W2Ir5Pt (space group Amm2, orthorhombic), Rh_{Ir} defect (site 2 of 3), on 1 of 20 sublattice sites by r²SCAN+SOC → density of states within about 0.4 eV of the Fermi energy 0.656 states/eV per atom